At the r2SCAN meta-GGA level, AgScSeS (space group R3m) shows an in-plane electron effective mass m*ab of 0.68 m₀ and an effective mass of electrons along the crystallographic c axis of 1.1 m₀. According to r2SCAN+rVV10, Tl3Bi2I9 (space group P2_1/c) has an E_form of -0.61 eV/atom. At the r2SCAN meta-GGA level, La2ScAl (space group P4mm) shows an average net Bader charge per La atom of 0.31 e, an average net Bader charge per Sc atom of 0.91 e and an average net Bader charge per Al atom of -1.52 e. At the r2SCAN+rVV10 level, LiBaNpSe3 (space group Cmcm) shows a net magnetization of 0.67 μB/atom. According to r2SCAN+rVV10, CsRbMoS4 (space group P2_1/m) has an average volume per atom of 31.2 A^3/atom. At the r2SCAN+rVV10 level, C8H16O4 (space group I4) shows an energy above the ground-state hull of 154 meV atom⁻¹, an atomization energy per atom of 4.34 eV/atom and a crystallographic density Dx of 1.38 g/cc. According to r2SCAN meta-GGA, ScCoPtAl (space group F-43m) has an ε2 at 3 eV excluding the intraband (Drude) term of 12 and an ε2 at 5 eV excluding the intraband (Drude) term of 11. According to r2SCAN+U+rVV10, Rb3Ag2FeCl9 (space group P-3m1) has a free-carrier plasma frequency of 1.06 eV, a root-mean-square Fermi velocity of 3.21 ×10⁵ m/s, a ρ0λ product of 151 ×10⁻¹⁶ Ω m², a ħω_p,min of 0.82 eV, a ħω_p (max) of 1.16 eV and a ρ0λ along the best axis of 130 ×10⁻¹⁶ Ω m².